First-principles data

clean Cu(111), reaction Hf(OiPr)4 → C12H27HfO4* + H* (by C-H scission; Hf(OiPr)4 = tetraisopropoxohafnium) at a full inhibitor layer of butanethiol (bound by BuSH → C4H9S* + ½ H2; 6.1 per nm²), less one molecule per cell,, 1.48 nm² cell, gas at 10 Pa | transition-state theory on r2SCAN+rVV10 (remark: not checked against measurements; a surface atom is drawn up, over an unknown barrier; an unconfirmed saddle; with estimated vibrations) | common logarithm of the rate coefficient for the reverse process (per second) at 250 °C 7.6
hydroxylated (-111) surface of monoclinic HfO2 with 2.3 terminal and 2.3 bridging OH groups per nm², O atom (in CH3O3S; bonded to S) of reacted MeSO3H (split into CH3O3S (on Hf) and H (on O)), coverage 0.76 per nm² | HSE06 ΔSCF on r2SCAN+rVV10 geometries (remark: not checked against measurements; other products may be lower) | O 1s CLS w.r.t. the S-bound O site of gas-phase MsOH -1.59 eV
HfSiO4 (I4_1/amd), P(Si) center, net spin 0 μB at charge -1 and 1 μB at charge -2 | r2SCAN (remark: it has rearranged away from the named sites; one charge is never the lowest (negative U); one charge would lose its carrier to a band; such energies were too low in their lab check) | vertical excitation energy from the defect level to the CBM, initial charge state -2 2.08 eV | E_em for hole capture at q = -2 (vertical, if radiative) 3.92 eV
gas-phase protolysis WOCl4 + (CH3)2NNH2 → WO(CH3N(CH3)NH)Cl3 + HCl | transition-state theory with Eckart tunneling on PW6B95-D3(BJ)//ωB97X-D3(BJ) (remark: the same calculation in ωB97M-V missed its lab check on rates; overstated, as the saddle lies below the reactants) | log10 of the high-pressure-limit rate constant (cm³ molecule⁻¹ s⁻¹) at 100 °C -12.7 | log10 of the high-pressure-limit rate constant (cm³ molecule⁻¹ s⁻¹) at 200 °C -13.3 | log10 of the high-pressure-limit rate constant (cm³ molecule⁻¹ s⁻¹) at 300 °C -13.7 | log10 of the high-pressure-limit rate constant (cm³ molecule⁻¹ s⁻¹) at 400 °C -13.9
[Hf(OH)5(H2O)]- (solvent: water), octahedral, singlet | B3LYP-D4/C-PCM with no outer waters | min. bond length (Hf-OH) 2.040 Å | longest Hf–O(hydroxo) distance 2.103 Å | hafnium–water bond length 2.420 Å
rhombohedral BaTiO3, Ar(i) center, with the pure elements as reservoirs | rev-vdW-DF2 with HSE06 band edges (remark: a lower state may be missing; the guest may have taken a host atom's site; not checked against measurements) | E_form (E_F at midgap) 6.82 eV | ground-state defect charge for E_F − E_V = E_g/2 2 e
a free-standing (001) film of 6 cation layers cut from polar orthorhombic (Pca21) HfO2, polar axis c, 1×2 cell, with 2 × (OH⁻ added on the positive face and H⁺ added on the negative face), doped with 1 Zr for Hf per 52 Å² cell, dopants in the middle layers | r2SCAN on r2SCAN+rVV10 geometries (remark: not checked against measurements; sensitive to the arrangement of H; its sign can depend on which middle layer the dopants took) | change in vacuum-level discontinuity on dopant incorporation (surface with positive polarization charge minus surface with negative polarization charge) 0.01 eV
adsorbed Cr(CO)6 on amorphous Al2O3 at an OH coverage of 7.2 groups per nm², coverage 0.90 per nm², intact | r2SCAN+rVV10 (remark: one small patch, and a learned potential made the glass; the surface is metastable, as it has a lower form; a bond of the surface opens) | net Bader charge of the adsorbate -0.04 e | vacuum level shift upon adsorption 0.11 eV